At the rev-vdW-DF2 level, an ordered monolayer of the carboxylic acid C9H18O2 (R-COOH → RCOO* + H*, R = octyl, H* on a surface anion) on bare anatase TiO2(101) (3.45 molecules per nm², 2 per cell) (remark: this kind of calculation missed its lab check; such tilts were far too large; protons moved, so the layer isn't quite the equation's product) shows an average tail tilt angle from the surface normal of 51 degrees.
According to rev-vdW-DF2, Ni(EtCp)2 adsorbed on bare Cu(111) (coverage 0.67 per nm², intact) (remark: at best metastable, as a reacted form is lower in r2SCAN+rVV10) has a closest bonding distance of adsorbate C to surface Cu of 2.46 Å.
At the r2SCAN ΔSCF on r2SCAN+rVV10 geometries level, a C atom (bonded to 3 F, and to Ir of the surface) of intact adsorbed CF3 on Ir(111) (clean surface) (coverage 0.98 per nm²) (remark: not checked against measurements) shows a C 1s binding energy shift relative to C bonded to 4 H in gas-phase CH$_{4}$, with the work function of the adsorbate-free surface added of 4.00 eV, an initial-state C 1s binding energy shift (vs. C bound to 4 H in gaseous CH$_{4}$, work function of the adsorbate-free surface added) of 7.32 eV and a screening contribution to the C 1s binding energy shift with respect to C bound to 4 H in gaseous CH$_{4}$, with the work function of the adsorbate-free surface added of -3.32 eV.
At the r2SCAN + Landauer transport level, the (42-61) twin boundary in WC-type MoP (remark: this method missed its lab check on pure metals' clean boundaries; may not be converged) shows a specific resistance (resistance × area) of 2.85 fΩ m², an average reflection probability R of 63.4 % and a specific Landauer conductance (per unit area) of 0.2223 ×10¹⁵ S/m².
At the PBEsol on HSE06 geometries level, an O vacancy with added H (charge +3; 0.2 Å into the amorphous InGaZnO4 from the interface; nearest its centre are H at 0.0 Å, O at 1.0 Å and O at 1.7 Å) in a stack of a-HfO$_{2}$ on a-InGaZnO$_{4}$ (remark: atoms' shifts narrowly missed their lab check; one small model of the interface; includes a wider rearrangement of the stack; atoms move off their sites; the passivant doesn't stay bonded at the defect) shows an initial-state O 1s binding energy shift due to the defect, for a single atom 1.0 Å from the defect centre of 0.28 eV, an initial-state O 1s binding energy shift due to the defect, for a single atom 1.7 Å from the defect centre of -0.38 eV, an initial-state Zn 2p binding energy shift due to the defect, for a single atom 2.3 Å from the defect centre of 0.23 eV, an initial-state Hf 4f binding energy shift due to the defect, for a single atom 2.5 Å from the defect centre of 0.15 eV, a defect-induced ΔE$_{B}$(O 1s) (initial state, one atom 2.5 Å from the defect center, 3rd highest of 3 distinct values there) of -0.14 eV and an initial-state O 1s core-level shift (CLS) in binding energy due to the defect for a single atom at 2.5 Å from its centre (2nd highest in value of 3 inequivalent sites there) of 0.12 eV.
At the r2SCAN+rVV10//rev-vdW-DF2 level, the (100) surface plane of ruthenium aluminide (RuAl) [No. 221] (outer planes as cut: Al/Ru/Al/Ru at depths of 0.0/1.5/3.0/4.5 Å) (remark: not checked against measurements) shows a vacuum work function of 3.23 eV.
According to HSE06 on r2SCAN+rVV10 geometries, 6.25 cat.% Al + 6.25 cat.% Ga co-doped tetragonal Hf$_{0.5}$Zr$_{0.5}$O$_{2}$ (P42/nmc) with compensating O vacancies on 3.12% of O sites (stress-free, one quasi-random Hf14Zr14Al2Ga2O62 cell) (remark: the same calculation in r2SCAN+rVV10 missed its lab check; the polar phase is strongly distorted; the tetragonal cell is distorted, and is tetragonal only on average) has a total energy relative to the ferroelectric orthorhombic phase (Pca21) of -33.6 meV per formula unit.
At the r2SCAN-D4/SMD//B3LYP-D4 level, the aqueous cleavage of the Si-N bond of Si(OH)3-NHCH3 (a cluster model of SiCN) by F⁻ (3 further explicit waters, etchant at 1 mol/L, associative path) (remark: this method missed its lab check) shows a free energy of adduct intermediate IM3 with respect to the isolated reactants at 25 °C of -7.7 kJ/mol, a relative Gibbs energy of TS4 (Si-N bond breaking, 25 °C, separated reactants set to zero) of 5.0 kJ/mol and a ΔG of the product complex vs. separated reactants (25 °C) of -20.6 kJ/mol.
At the HSE06 + one-dimensional multiphonon theory level, a complex of N incorporated on the O sublattice and an interstitial H atom in monoclinic hafnium oxide (on the O site with 4 Hf neighbours at a mean 2.20 Å, net spin 1 μB at charge -1 and 0 μB at charge -2, in a metastable form at charge -1) (remark: one charge is never the lowest (negative U); the pair isn't bound at some charges; depends on where the coupling is taken; such values missed their lab check badly, and real capture can be far faster) shows a σ$_{n}$ (direct multiphonon, 300 K, q = -1) of 2.1e-18 cm², a σ$_{n}$ (direct multiphonon, 150 K, q = -1) of 1.9e-19 cm², a σ$_{n}$ (direct multiphonon, 450 K, q = -1) of 8e-18 cm², an electron trapping coefficient at 300 K via direct multiphonon emission, trap charge state -1 prior to capture of 1.9e-11 cm³/s and a thermal activation energy of σ$_{n}$ near 300 K, electron capture at q = -1 of 0.09 eV.
At the PBE0-D3(BJ) level, gaseous SnPh4 shows a permanent electric dipole moment of 0.01 D, an orbital energy of the HOMO of -7.12 eV, a theoretical HOMO/LUMO gap, ΔE$_{H}$-L of 6.47 eV, a ZPE of 951.4 kJ/mol, a standard molar entropy at 298 K of 655 J/(mol K) and a wavenumber of the strongest IR-active mode in the harmonic approximation of 723 cm-1.
According to r²SCAN, Nb,N-codoped polar orthorhombic HfO$_{2}$ (Pca2₁) with Nb on 12.5% of cation sites and N on 6.25% of anion sites (stress-free, one quasi-random Hf28Nb4O60N4 cell, single domain, axis 1 the long one and 3 along the polarization as counted from fluorite) (remark: not checked against measurements) has a piezoelectric tensor component d$_{33}$ of -0.8 pm/V, a piezoelectric tensor component d$_{31}$ of -4.9 pm/V, a piezoelectric tensor component d$_{32}$ of -1.9 pm/V, a piezoelectric tensor component d$_{15}$ of -4.9 pm/V, a piezoelectric tensor component d$_{24}$ of 7.2 pm/V and an effective piezoelectric coefficient d33,f of a clamped film along c of -2.68 pm/V.
According to ωB97X-D3(BJ), gaseous BaMe2⁻ (doublet, anion of: dimethylbarium) has a Hirshfeld charge on Ba of 0.10 e, a Hirshfeld group charge of each methyl ligand of -0.55 e, a net Hirshfeld spin population at the Ba site of 0.95 and an unpaired spin population on each methyl ligand from Hirshfeld analysis of 0.02.
At the RPBE + transition-state theory with r2SCAN vibrations level, a Mo vacancy defect in pentamolybdenum trisilicide (Mo$_{5}$Si$_{3}$) [No. 140] (remark: the same calculation in r2SCAN missed its lab check on diffusion in compounds; a lower path may exist) shows a log₁₀(D$_{d}$ / cm² s⁻¹) of the defect itself at 300 °C, perpendicular to the c axis of -36.9.
At the PBEsol ΔSCF on r2SCAN+rVV10 geometries level, a C atom (in C5H9O2; bonded to 2 C and O) of reacted acetylacetone (enol) (turned into C5H9O2 (with H from the slab, on Si)) on Si(111) slab with every first-layer Si singly terminated by H (coverage 0.87 per nm²) (remark: other products may be lower) shows a C 1s binding energy (referenced to the vacuum level of the adsorbate-free surface, calibrated to one measured line) of 290.79 eV.
At the B2GP-PLYP-D3(BJ)//ωB97X-D3(BJ) level, the gas-phase dissociative ionization e⁻ + RuCp(CO)2 → RuCp(CO)⁺ + CO + 2 e⁻ (remark: not checked against measurements) shows a thermochemical onset at 0 K of 8.88 eV.
At the r²SCAN level, an In atom (bonded to 6 O at 2.07 to 2.63 Å) in non-crystalline In–Ga–Zn oxide with [In]:[Ga]:[Zn] = 5:1:6 (defect-free, quenched sample 3) (remark: such values missed their lab check, which had only other elements; a learned potential made the glass) shows a C_Q(¹¹⁵In) of -315 MHz and an asymmetry η$_{Q}$ of the quadrupole coupling tensor of 0.76.
At the ωB97M-V//ωB97X-D3(BJ) level, gaseous Nb(O)H2 (name: dihydridooxoniobium) (remark: not checked against measurements; a ground state's spin is unsure) shows an adiabatic ionization potential with rearrangement of the cation of 7.85 eV.
At the ωB97M-V/SMD//B3LYP-D4 level, F⁻-induced Si–N bond scission in Si(NH$_{2}$)F$_{2}$-N(SiH$_{3}$)$_{2}$ (a cluster representing silicon nitride) in water (3 further explicit waters, etchant at 1 mol/L, an alternative to the lowest path found, associative path) (remark: this method missed its lab check; ωB97M-V's Si-N barriers are far below those from measured etch rates) shows a Δ‡G at 25 °C (greatest increase from the reactants or any preceding local minimum) of 71.6 kJ/mol.
At the B3LYP-D4/C-PCM level, the first intermediate in the HF-assisted hydrolysis of the Si-N bond of the silicon nitride cluster model SiF$_{3}$-NHSiH$_{3}$ in aqueous solution (3 further explicit waters, etchant at 1 mol/L, associative path; at this point: adduct) shows a Si–N(leaving group) distance of 1.728 Å, a silicon–oxygen distance in the new bond of 1.747 Å and an angle of the new bond relative to the bond to the leaving group of 120 degrees.
According to PBE0-D3(BJ), the gas-phase reaction SbMe2(vinyl) → SbMe2 + vinyl has a r(Sb-C), leaving ligand, reactant geometry of 2.135 Å, a cumulative Wiberg-Mayer bond order of the leaving ligand to the remaining fragment of 0.92, a compliance-based force constant of the bond that breaks of 225 N/m, a Σq_Bader over the atoms of the leaving ligand, reactant state of -0.40 e and a vertical electronic dissociation energy (unrelaxed fragments) of 305 kJ/mol.
According to optB88-vdW//r2SCAN+rVV10, the reaction Ru(EtCp)2 → C14H17Ru* + H* (by C-H scission; Ru(EtCp)2 = bis(ethylcyclopentadienyl)ruthenium) at a full inhibitor layer of isopropanol (bound by iPrOH → C3H7O* + ½ H2; 3.8 per nm²) on bare Ru(0001) slab (1.57 nm² cell) (remark: not checked against measurements; an unconfirmed saddle; the inhibitors move aside, over an unknown barrier) has a transition-state energy relative to the separated reactants of 0.64 eV, an energy barrier with respect to the adsorbed state of 1.44 eV and a shift of the transition-state energy by the inhibitor, inhibited less uninhibited surface, each at its best site of 2.31 eV.
At the ωB97M-V/SMD//B3LYP-D4 with no outer waters level, the aqueous conversion of [Co(C2H7NO)(H2O)4]³⁺ (octahedral, singlet, ligand bound by 1 alcohol OH and 1 amine N, protonated at coordinated alcohol O) to [Co(C2H7NO)(H2O)5]³⁺ (octahedral, quintet, ligand bound by 1 alcohol O, protonated at amine N) (balanced by liquid water; ligand, in any protonation state: ethanolamine) (remark: not checked against measurements) shows a ΔG° at 25 °C of 22.3 kJ/mol.
According to HSE06 + Boltzmann transport with a constant mean free path, SrHg$_{2}$In$_{2}$ [No. 139] (r2SCAN structure) (remark: the same calculation in r2SCAN missed its lab check; a component's sign depends on the scattering that is assumed) has a 295 K ordinary Hall coeff. (low field, B along a, − for electrons, + for holes) of 2.46 ×10⁻¹⁰ m³/C, a R$_{H}$ (ordinary, B → 0, B ∥ c, T = 295 K, negative if electron-like) of 1.06 ×10⁻¹⁰ m³/C and an ordinary Hall coefficient R$_{0}$ in the weak-field limit at 295 K, averaged over directions (negative for electron-like carriers) of 1.99 ×10⁻¹⁰ m³/C.
According to HSE06, Ti on Se's site in free-standing monolayer 2H-MoSe2 (remark: such sites, shapes and spins missed their lab check) has a total magnetic moment (spin only) in charge state +1 of 1 Bohr magnetons, a nearest-neighbor Ti–Mo distance in charge state +1 of 2.58 Å, a q$_{Bader}$(Ti), charge state +1 of 1.18 e, a total magnetic moment (spin only) in charge state 0 of 0.0 Bohr magnetons, a nearest-neighbor Ti–Mo distance in charge state 0 of 2.58 Å and a q$_{Bader}$(Ti), charge state 0 of 1.15 e.